KHS (Cmcm), P_S, 1/8 substitution by DFT-LDA (remark: doubtful: it includes the strain energy of another functional's geometry) -> substitution energy E_sub 3.15 eV